Calculated properties

Formula & Space group & Case & Theory & Remark & Result \\
\hline
InGaZnO4 & P2/m & Li on Zn's site next to Si on Ga's site, Ga and Zn ordered in rows, charge +1, spin 1/2, about C1 symmetry & DD-PBE0 on HSE06 geometries & - & total spin-up minus spin-down population of the Ga atoms -0.01 electrons; total spin-up minus spin-down population of the In atoms 0.00 electrons; total spin-up minus spin-down population of the Li atoms -0.01 electrons; total spin-up minus spin-down population of the O atoms 1.02 electrons; total spin-up minus spin-down population of the Si atoms 0.00 electrons; total spin-up minus spin-down population of the Zn atoms 0.00 electrons \\
sp²-bonded amorphous BN & - & reaction B-N + H2 → B-H + H-N of one molecule with one B-N bond, single typical site: bond length 1.45 Å, B under attack with 3 N neighbors, departing N with 3 B neighbors and angles to the bond of 116° and 130° & r2SCAN+rVV10 & the glass is a bond-switching model & theoretical E$_g$(Γ) before the molecule arrives 2.40 eV; theoretical reactant-state energy gap of the cell at the Gamma point (molecule alongside) 2.51 eV \\
gallium phosphide & - & V_Ga, defect charge -3, carrier-phonon scattering not included & PBEsol (partly with r2SCAN force constants) + T-matrix and Boltzmann transport & the same calculation in r2SCAN missed its lab check on dopants that give free carriers; the defect's scattering is probably a little low; the change in the bonds probably reaches beyond the atoms calculated; from a small supercell, whose images affect the defect strongly; a lower structure may have been missed; this charge state may not be the stable one & critical defect density n$_c$ for a 10% loss of lattice thermal conductivity (LTC) at 300 K 1.7e+18 per cm³; critical defect density n$_c$ for a 50% loss of lattice thermal conductivity (LTC) at 300 K 2.5e+19 per cm³ \\
gas-phase reaction SeCl(SH) → SeCl + SH & - & - & PBE0-D3(BJ) & - & length of the Se-S bond to the dissociating ligand before dissociation 2.148 Å; Σ(Wiberg-Mayer bond orders) to the leaving ligand 1.11; relaxed force constant of the breaking bond 244 N/m; Bader fragment charge of the leaving ligand before dissociation -0.08 e; vertical bond dissociation energy, electronic energy only 264 kJ mol⁻¹ \\
the reaction Rh(CH2CHCH2)(CO)2* → Rh(CH2CCH2)(CO)2* + H* on Si-terminated MnP-type RhSi(011) (axes b < a < c) & - & - & harmonic transition-state theory on optB88-vdW//rev-vdW-DF2 & the same calculation in rev-vdW-DF2 missed its lab check on barriers; the barrier may be too low, as DFT didn't follow the whole path & lg(k$_{fwd}$/s⁻¹) at 200 °C -4.0; lg(k$_{fwd}$/s⁻¹) at 300 °C -0.9; lg(k$_{fwd}$/s⁻¹) at 400 °C 1.3; common logarithm of the rate constant of the back reaction in s⁻¹ per site, at 300 °C and unit coverages -2.7; log₁₀ of the surface reaction probability per collision from the gas phase at 300 °C 0.0 \\
a-In–Ga–Zn–O with cation ratio In:Ga:Zn = 2:2:1 & - & O atom (bonded to 2 Ga and 1 Zn; 3.63 Å from the defect) at interstitial H (charge -1; as H on metal; nearest metals Ga at 1.6 Å, Ga at 2.4 Å, Zn at 2.5 Å, Zn at 3.0 Å and In at 3.5 Å) & r2SCAN & not checked against measurements; a learned potential made the glass; usually not the lowest form at this charge; includes a lasting rearrangement of the glass; without the cell's charged background, about 0.2 eV higher per unit of positive charge; with the core hole its sign may differ & initial-state O 1s core-level binding energy shift relative to the O average in the defect-free film -0.04 eV; initial-state ΔBE(O 1s) vs. the same atom without the defect 0.14 eV \\
amorphous ZrO2 on amorphous Al2O3 & - & Zr atom (bonded to 5 O at 1.99 to 2.32 Å; 2.3 Å from the defect's centre; 2.0 Å into the amorphous ZrO2 from the interface) at an O vacancy (charge +2; 3.1 Å into the amorphous ZrO2 from the interface) in a stack & PBEsol ΔSCF on HSE06 geometries & atoms' shifts narrowly missed their lab check; one small model of the interface; includes a wider rearrangement of the stack & Zr 3d core-level shift relative to the same atom in the defect-free structure 0.66 eV; Zr 3d binding-energy shift excluding final-state screening, vs. the same atom with no defect 0.70 eV; screening part of the defect-induced Zr 3d core-level shift (same atom, with vs. without the defect) -0.04 eV \\
Yb-substituted AlN in the rocksalt structure (Yb cation-site fraction 4.17%) & - & stress-free, Al$_{46}$Yb$_2$N$_{48}$ SQS supercell, one configuration & r2SCAN+rVV10 & - & cell volume per cation 16.95 Å3 \\
wurtzite GaN with Mg on 8.33% of the cation sites and Zr on 8.33% of the cation sites & - & (0001) film at 0% biaxial strain, one quasi-random Ga40Mg4Zr4N48 cell & LDA & not checked against measurements & a-axis lattice parameter 3.207 Å; lattice parameter c 5.155 Å \\
YIrGe2 & Immm & r2SCAN structure, axes a < b < c & r2SCAN+SOC + Boltzmann transport with a constant mean free path & the same calculation in r2SCAN missed its lab check; so anisotropic that a polycrystal's value can lie far from the mean & weak-field ordinary Hall coefficient at 295 K with the magnetic field along the a axis -24.1 ×10⁻¹⁰ m³/C; ordinary low-field Hall coefficient R$_H$ for B ∥ b at 295 K (negative for electrons) 5.41 ×10⁻¹⁰ m³/C; ordinary Hall coefficient R$_0$ in the low-field limit (T = 295 K, H ∥ c, negative for electrons) 5.00 ×10⁻¹⁰ m³/C; direction-averaged ordinary low-field Hall coefficient R$_H$ at 295 K (negative for electrons) -4.57 ×10⁻¹⁰ m³/C \\
zinc-blende SiGe & F-43m & vacancy of Si next to interstitial F, an ordered alloy, net spin 0 μB at charge +1 and 1 μB at charge 0 & DD-r2SCAN & the same atoms are lower as another defect & offset ΔQ of the potential energy curve minima for charge states +1 and 0 3.28 amu^½ Å; largest atomic displacement between the +1 and 0 charge states 0.38 Å \\
clean NiSi(010) (Pnma setting, b the shortest axis) & - & F atom (in F5W; bonded to W; F-W 1.91 Å; one of 3 alike) of reacted WF6 (split into F5W (on Si) and F (on Si)), areal coverage of 0.89 per square nanometer & r2SCAN ΔSCF on r2SCAN+rVV10 geometries & not checked against measurements; the thin slab distorts; the surface is metastable, as it has a lower form; other products may be lower & chemical shift of the fluorine 1s binding energy relative to fluorine bonded to tungsten in WF$_6$ vapour, corrected by adding the work function of the adsorbate-free surface -4.35 eV; F 1s BE shift, initial-state part (adsorbate-free surface WF added, reference: F bonded to W in gas-phase WF$_6$) -1.36 eV; final-state contribution to the F 1s core-level shift relative to F bonded to W in gas-phase WF$_6$, with the work function of the adsorbate-free surface added -2.99 eV \\